Simulation summary

According to LDA, Sr3PdAl3Ge2 in #189 has a formation enthalpy of -0.6 eV per atom.

At the HSE06 level, Au8Ag3Ga2 in #65 (remark: doubtful: it includes the strain energy of another functional's geometry) shows a formation enthalpy of 0.0 eV per atom.

According to r²SCAN+rVV10, Ni2Cu7 in P-31m has a formation enthalpy of 0.0 eV per atom.

At the PET-MAD-S 1.6 (machine-learned potential) level, Y3GaSi3 in #44 shows a formation enthalpy of -0.8 eV per atom.

At the r²SCAN+rVV10 level, Hf2WGa2 in P4/mbm (remark: doubtful: it includes the strain energy of another functional's geometry) shows a formation enthalpy of -0.4 eV per atom.

At the r²SCAN level, SrYCuSe3 in P21/m shows a formation enthalpy of -1.8 eV per atom.

At the vdW-DF2 level, MgCdZn2Te4 in #156 (remark: doubtful: it includes the strain energy of another functional's geometry) shows a formation enthalpy of -0.6 eV per atom.

At the PBEsol level, Cd2Zn2S3Se in R3m shows a formation enthalpy of -0.7 eV per atom.